Task: estimate the strained cells' stresses (r2SCAN) result for La6MoO12 in R-3.
Answer: longitudinal elastic constant c_l (input to AMSET) 202 GPa

Q: What does r2SCAN, intrinsic part, bands filled at 300 K give for NiHf₃N in #63?
A: The r²SCAN intrinsic SHC for a spin current polarized along its flow direction is 92 ħ/e S/cm and the r2SCAN SHC is -128 ħ/e S/cm.

Task: estimate the G0W0@r2SCAN result for Bi₂Ba₂CsO₇ in #107.
Answer: G0W0 band narrowing at the Fermi level (r2SCAN starting point) -10 %, occupied bandwidth from G₀W₀ on top of r²SCAN 13.50 eV and G0W0 quasiparticle weight at the Fermi level (r2SCAN starting point) 0.627

Task: estimate the r2SCAN result for Sn₃Pb₃Zr₁₀ in #189.
Answer: enthalpy of formation -0.50 eV/atom

Task: estimate the r2SCAN result for AgDyO₂ in #166.
Answer: ρ 7.62 g/cm3 and energy above the lowest-energy combination of other phases 1 meV per atom

Task: estimate the r2SCAN result for AuNa₂ in #140.
Answer: modulus of elasticity in shear 12 GPa and E-modulus 32 GPa

Task: estimate the r2SCAN result for BaNa₂Si₂O₆ in #4.
Answer: calculated E_g 5.03 eV

Task: estimate the HSE06 result for HfCaN₂ in #166.
Answer: calculated E_g 1.44 eV

Q: What does r2SCAN+rVV10 give for wurtzite-stannite CdCu₂GeS₄ in #31?
A: The bulk modulus K is 80 GPa.

Task: estimate the r2SCAN result for Mo₄Ti₂Si₅ in #72.
Answer: net spin moment 0.00 Bohr magnetons per atom

Q: What does strained cells' stresses (r2SCAN) give for chalcopyrite GaCuTe₂ in #122?
A: The longitudinal elastic constant c_l (input to AMSET) is 92 GPa.

Q: What does r2SCAN+rVV10 give for the Bi₃O₂S₃(0 0 1) surface in #139?
A: The γ_surf is 0.30 J/m².